Simulation summary

| Compound | Symmetry | Case | Method | Formation energy from the elements [eV/atom] |
|---|---|---|---|---|
| rhombohedral Sc2NbMoC3H | R3m | - | DFT-r2SCAN | -0.66 |
| CsK2YNb2O8 | P-3m1 | - | DFT-r2SCAN | -2.85 |
| rhombohedral OY | R-3m | - | DFT-r2SCAN | -3.14 |
| trigonal Co2Te2Y3 | P-3m1 | - | r²SCAN+rVV10 | -0.97 |
| orthorhombic Al3Mo | Immm | NM calculation | DFT-r2SCAN | -0.29 |
| orthorhombic DyIr3Si2 | Imma | - | DFT-r2SCAN | -1.05 |
| tetragonal Cd8F11Te5Tl5 | P-4m2 | - | r²SCAN+rVV10 | -1.60 |
| tetragonal GaIr5Ti2 | P4/mmm | - | DFT-r2SCAN | -0.77 |
| orthorhombic AsCV3 | Cmcm | - | DFT-r2SCAN | -0.60 |
| rhombohedral C2Ta3 | R-3m | - | DFT-r2SCAN | -0.71 |
| orthorhombic Be2Ni2OsPa | Cmmm | - | DFT-r2SCAN | -0.44 |
| tetragonal LiNaO4SiSr | I-4 | - | DFT-r2SCAN | -2.79 |